DFT results

Q: What does HSE06-D3(BJ)//r²SCAN+rVV10 give for the reaction Hf(acac)2* + F* + Hacac(g) → Hf(acac)3* + HF(g) at a top Hf atom (originally bonded to 5 F and 1 O) on amorphous HfO2 with 6.7 F/nm² (1.19 nm² supercell) (remark: not checked against measurements; a state may be metastable; crowded by its periodic images; one patch of a glass that a learned potential made; the surface is metastable, as it has a lower form)?
A: The ΔE_uptake of the ligand is -0.26 eV.

Task: estimate the RPBE//r²SCAN+rVV10 result for the reaction Al* + F* + Sn(acac)2(g) → Al(acac)* + SnF(acac)(g) at a top Al atom (originally bonded to 3 F and 3 O) on α-Al2O3(0001) slab with a fluorinated surface holding 10.2 F per nm² (after surface restructuring, in a cell of 1.37 nm²) (remark: not checked against measurements; the starting site has a lower form; the surface has many rebuilt forms, and lower ones may exist).
Answer: ΔE_uptake of the ligand -1.16 eV

Q: What does ωB97M-V//r²SCAN+rVV10 give for the reaction AlH* + F* + SiH4(g) → AlH2* + SiH3F(g) at a top Al atom (originally bonded to 5 F) on α-AlF3 (11-20) (1.39 nm² supercell) (remark: not checked against measurements)?
A: The ΔE_uptake of the ligand is 1.20 eV.

Task: estimate the ωB97M-V//r²SCAN+rVV10 result for the reaction ZrH2* + F* + SiH4(g) → ZrH3* + SiH3F(g) at a top Zr atom (originally bonded to 6 F) on β-ZrF4(100) (1.54 nm² cell) (remark: not checked against measurements).
Answer: ΔE_uptake of the ligand 1.18 eV